Cohesive energy: theory against experiment

### KF (Fm-3m)
| source | value | notes |
|---|---|---|
| r2SCAN | 3.79 eV/atom | calculated |
| AFQMC | 3.83 eV/atom | calculated |
| AFQMC, on the r²SCAN structure | 3.84 eV/atom | calculated |
| PBE | 3.73 eV/atom | calculated |
| diffusion Monte Carlo, on the r²SCAN structure | 3.81 eV/atom | calculated |
| expt. | 175.8 kcal/mol, or 3.812 eV per atom | experimental atomization energy per formula unit |

### face-centered cubic Rh
| source | value | notes |
|---|---|---|
| r2SCAN | 5.44 eV/atom | calculated |
| r²SCAN+rVV10 | 5.82 eV/atom | calculated |
| PBE | 5.73 eV/atom | calculated |
| expt. | 556.9 kJ/mol, or 5.772 eV per atom | atomisation enthalpy at 298 K |

### antifluorite K2O
| source | value | notes |
|---|---|---|
| AFQMC | 2.662 eV/atom | calculated |
| r2SCAN | 2.68 eV/atom | calculated |
| AFQMC on cohesion (with the RPA's size correction) | 2.66 eV/atom | calculated |
| PBE | 2.63 eV/atom | calculated |
| diffusion Monte Carlo, on the r²SCAN structure | 2.65 eV/atom | calculated |
| expt. | 189.2 kcal/mol, or 2.735 eV per atom | antifluorite |
| expt. | 188.8 kcal/mol, or 2.729 eV per atom | experimental atomization energy per formula unit |

### trigonal Te
| source | value | notes |
|---|---|---|
| PBE | 2.42 eV/atom | calculated |
| expt. | 196.7 kJ/mol, or 2.039 eV per atom | standard enthalpy of atomisation |
| expt. | 197 kJ/mol, or 2.04 eV per atom | heat of atomisation |
| expt. | 46 kcal/mol, or 1.99 eV per atom | 0 K |